Calculated properties

We ran HISS on MgCoNi₃O₈ in R3̄m, No. 166 ((112̄0) biaxial strain, ε = +1.5%) and found that its cell volume per atom is 10.1 Å^3/atom. We ran BEEF-vdW on Hf₅Bi₄ in I4/m, No. 87 and found that its cell volume per atom is 26.3 Å^3/atom. We ran DFT-PBEsol on Cr₆AlP in Pm3̄, No. 200 and found that its cell volume per atom is 11.2 Å^3/atom. When AuHg₂GaS₄ in I4̄2m, No. 121 is calculated with BLYP, the cell volume per atom is 26.2 Å^3/atom. We ran DFT-r2SCAN on Fe13Ni in Amm2 (+1.5% biaxial strain in the (100) plane) (remark: doubtful: it relaxed to a cell whose proportions differ from the given one's by over 8%) and found that its cell volume per atom is 12.3 Å^3/atom. We ran MS2 on Sr₃SnS in Pm3̄m, No. 221 and found that its cell volume per atom is 35.9 Å^3/atom. When HgZn₄Se₂Te₃ in R3m, No. 160 is calculated with DFT-PBEsol, the cell volume per atom is 26.9 Å^3/atom. When C₆H₁₂N₂S₄Sn in C2/c, No. 15 is calculated with DFT (LDA) (remark: doubtful: it relaxed to a cell whose proportions differ from the given one's by over 8%), the cell volume per atom is 10.8 Å^3/atom. We ran MACE-MPA-0 (machine-learned potential) on YbCuIn₅ in P4/mmm, No. 123 and found that its cell volume per atom is 23.9 Å^3/atom. When LaNi₂S₄ in I4₁/a, No. 88 (spin-polarized, FM) is calculated with DFT-PBEsol, the cell volume per atom is 18.5 Å^3/atom. When Fr₂HfF₆ in P3̄m1, No. 164 is calculated with DFT-r2SCAN, the cell volume per atom is 20.4 Å^3/atom. We ran DFT-HSE06 on V₂CoIrSi₂ in P4̄m2, No. 115 (-2% uniaxial strain parallel to [110]) and found that its cell volume per atom is 14.0 Å^3/atom.